| crystal | case | theory | remark | result |
|---|---|---|---|---|
| the aqueous cleavage of the Sn-O bond of SnF3-OSi(OH)3 (a cluster model of a silicate of Sn) by HF2⁻ | 3 further explicit waters, etchant at 1 mol/L, a path on which the metal first binds the new group | ωB97M-V/SMD//B3LYP-D4 | this method missed its lab check; includes the metal's uptake of water; the metal may hold too few waters; forms with a further bridge, which can be much lower, were left out | G(INT3) − G(separated reactants) at 25 °C with the bond intact and a new non-water group bound to the metal -162.0 kJ mol⁻¹; TS4 Gibbs energy ΔG referenced to the separate reactants at 25 °C (Sn–O bond rupture) -114.5 kJ mol⁻¹; Gibbs free energy of the product complex relative to the separated reactants at 25 °C -170.9 kJ mol⁻¹ |
| the aqueous cleavage of the Si-N bond of Si(OSiH3)2(NH2)-NHSiH3 (a cluster model of silicon oxynitride) by HF with HCl | 3 further explicit waters, etchant at 1 mol/L, its parts already together, associative path | PBE0-D3(BJ)/SMD//B3LYP-D4 | this method missed its lab check | Gibbs energy of the third reaction intermediate (adduct) minus the summed Gibbs energies of the individual reactants at 25 °C -65.3 kJ mol⁻¹; TS4 Gibbs energy ΔG referenced to the separate reactants at 25 °C (Si–N bond rupture) -34.2 kJ mol⁻¹; Gibbs free energy of the product complex relative to the separated reactants at 25 °C -93.3 kJ mol⁻¹ |
| O-O-bond-conserving cleavage of the Si-N bond of Si(NH2)3-N(SiH3)2 by H2O2 in water (cluster model of silicon nitride) | microsolvated by 3 extra waters, 1 mol/L etchant, associative route | PBE0-D3(BJ)/SMD//B3LYP-D4 | this method missed its lab check | Gibbs energy of the third reaction intermediate (adduct) minus the summed Gibbs energies of the individual reactants at 25 °C -16.4 kJ mol⁻¹; Gibbs free energy of the product complex relative to the separated reactants at 25 °C -22.8 kJ mol⁻¹ |
| Si–O bond cleavage in Si(OH)3-OSi(OH)3 (a cluster model of SiO2) by HF in aqueous solution | 1 extra explicit H2O, 1 M etchant, associative mechanism | ωB97M-V/C-PCM//B3LYP-D4 | this method missed its lab check | Gibbs energy of the third reaction intermediate (adduct) minus the summed Gibbs energies of the individual reactants at 25 °C 35.1 kJ mol⁻¹; Gibbs free energy of the product complex relative to the separated reactants at 25 °C 8.8 kJ mol⁻¹ |
| the aqueous oxidation of the Ge-Ge bond of Ge(OH)3-GeH3 (a cluster model of germanium) by peracetic acid with HF | 3 further explicit waters, etchant at 1 mol/L, its parts already together, multistep oxidation | PBE0-D3(BJ)/SMD//B3LYP-D4 | this method missed its lab check | Gibbs energy of the third reaction intermediate (adduct) minus the summed Gibbs energies of the individual reactants at 25 °C 54.5 kJ mol⁻¹; Gibbs energy of the fourth transition state relative to the separated reactants (Ge-O forms, Ge-Ge breaks, O-O breaks and H transfer, 25 °C) 86.8 kJ/mol; Gibbs free energy of the product complex relative to the separated reactants at 25 °C -345.0 kJ mol⁻¹ |
| rupture of the Si–N linkage of Si(NHSiH3)(NH2)2-NHSiH3, a molecular model of silicon nitride, by HF together with HCl in aqueous medium | 3 more waters included explicitly, 1 mol dm⁻³ etchant with its components already associated, proceeds associatively | ωB97M-V/SMD//B3LYP-D4 | this method missed its lab check | Gibbs energy of the third reaction intermediate (adduct) minus the summed Gibbs energies of the individual reactants at 25 °C -127.9 kJ mol⁻¹; TS4 Gibbs energy ΔG referenced to the separate reactants at 25 °C (Si–N bond rupture) -119.5 kJ mol⁻¹; Gibbs free energy of the product complex relative to the separated reactants at 25 °C -132.5 kJ mol⁻¹ |
| aqueous cleavage of the Si-O bond of SiF3-OAl(OH)3⁻ (a cluster model of a silicate of Al) by water (helped by H3PO4) | microsolvated by 3 extra waters, 1 mol/L etchant, associative route | PBE0-D3(BJ)/SMD//B3LYP-D4 | this method missed its lab check; includes the metal's uptake of water; the metal may hold too few waters; forms with a further bridge, which can be much lower, were left out | Gibbs energy of the third reaction intermediate (adduct) minus the summed Gibbs energies of the individual reactants at 25 °C 8.9 kJ mol⁻¹; ΔG for forming the fourth intermediate, an adduct, from the isolated reactants at 25 °C 13.2 kJ mol⁻¹; Gibbs free energy of the product complex relative to the separated reactants at 25 °C -2.8 kJ mol⁻¹ |
| aqueous-phase Si–N bond breaking by H3PO4 in silicon nitride modeled by the Si(NH2)2F-NHSiH3 cluster | microsolvated by 6 extra waters, 1 mol/L etchant, associative route | r2SCAN-D4/SMD//B3LYP-D4 | this method missed its lab check | Gibbs energy of the third reaction intermediate (adduct) minus the summed Gibbs energies of the individual reactants at 25 °C -48.1 kJ mol⁻¹; Gibbs free energy of the fourth transition state (H transfer) relative to the separated reactants at 25 °C -57.0 kJ mol⁻¹; ΔG for forming the fourth intermediate, an adduct, from the isolated reactants at 25 °C -68.8 kJ mol⁻¹; Gibbs free energy at 25 °C of adduct intermediate Int5 referenced to the infinitely separated reactants -96.6 kJ mol⁻¹; free energy of the sixth transition state (Si-N bond breaking) relative to the isolated reactants at 25 °C -66.9 kJ mol⁻¹; Gibbs free energy of the product complex relative to the separated reactants at 25 °C -91.3 kJ mol⁻¹ |
| water-induced Si–O bond scission in aqueous Si(OH)2F-OSi(OH)3 (a molecular model of SiO2) | associative pathway in pure water, 4 extra explicit H2O | PBE0-D3(BJ)/SMD//B3LYP-D4 | this method missed its lab check | Gibbs energy of the third reaction intermediate (adduct) minus the summed Gibbs energies of the individual reactants at 25 °C 46.1 kJ mol⁻¹; TS4 Gibbs energy ΔG referenced to the separate reactants at 25 °C (Si–O bond rupture) 51.4 kJ mol⁻¹; Gibbs free energy of the product complex relative to the separated reactants at 25 °C 14.4 kJ mol⁻¹ |
| Si-O cleavage by aqueous acetic acid in a SiF3-OSiH3 cluster representing SiO2 | microsolvated by 3 extra waters, 1 mol/L etchant, associative route | PBE0-D3(BJ)/SMD//B3LYP-D4 | this method missed its lab check | Gibbs energy of the third reaction intermediate (adduct) minus the summed Gibbs energies of the individual reactants at 25 °C 39.5 kJ mol⁻¹; TS4 Gibbs energy ΔG referenced to the separate reactants at 25 °C (Si–O bond rupture) 57.9 kJ mol⁻¹; Gibbs free energy of the product complex relative to the separated reactants at 25 °C 33.7 kJ mol⁻¹ |
| SiF3-NHSiH3 + H3O⁺ acid hydrolysis reaction in water (Si–N cleavage, silicon nitride cluster model) | microsolvated by 2 extra waters, 1 mol/L etchant, associative route | r2SCAN-D4/SMD//B3LYP-D4 | this method missed its lab check | Gibbs energy of the third reaction intermediate (adduct) minus the summed Gibbs energies of the individual reactants at 25 °C -3.5 kJ mol⁻¹; ΔG‡ of TS4 measured from the separated reactants at 25 °C (Si–O scission and H transfer) 28.4 kJ mol⁻¹; ΔG for forming the fourth intermediate, an adduct, from the isolated reactants at 25 °C 2.6 kJ mol⁻¹; Gibbs energy of the fifth transition state relative to the separated reactants (Si-N breaks and 2 H transfers, 25 °C) 22.1 kJ/mol; Gibbs free energy of the product complex relative to the separated reactants at 25 °C -41.6 kJ mol⁻¹ |